crystal; symmetry; theory; net magnetic moment [μB per atom]
AcMoBO6; P2_1; r2SCAN+rVV10; 0.00